DFT results

## cubic In2O3, interstitial oxygen complexed with a zirconium substitutional on indium (O_i–Zr_In), charge 0, spin 1/2, on the In site with 6 O at a mean 2.19 Å, about C1 symmetry, nucleus: In with 6 O at 2.12 to 2.27 Å, 2.59 Å from the atom with the most spin
r2SCAN on HSE06 geometries results
remark: this charge is never the stable one; the isotropic part lacks core polarization
¹¹⁵In isotropic hyperfine constant: -81.5 MHz
axial hyperfine parameter b for indium-115 (with A∥ = a + 2b): 2.42 MHz

## InGaZnO4 (space group P2/m), Au on Ga's site, Ga and Zn ordered in rows, charge -1, spin 1/2, about Cs symmetry, nucleus: In with 6 O at 2.15 to 2.22 Å, 3.64 Å from the atom with the most spin, mean of 2 alike
r2SCAN on HSE06 geometries results
remark: the isotropic part lacks core polarization
¹¹⁵In isotropic hyperfine constant: -5.14 MHz
axial hyperfine parameter b for indium-115 (with A∥ = a + 2b): 0.60 MHz

## monoclinic HfO2 (space group P21/c), Al on Hf's site next to In on Hf's site, charge -1, spin 1/2, about C1 symmetry, nucleus: In with 6 O at 2.09 to 2.37 Å, part of the defect, 2.66 Å from the atom with the most spin
PBEsol on HSE06 geometries results
remark: this charge is never the stable one; the isotropic part lacks core polarization
¹¹⁵In isotropic hyperfine constant: -23.5 MHz
axial hyperfine parameter b for indium-115 (with A∥ = a + 2b): 4.22 MHz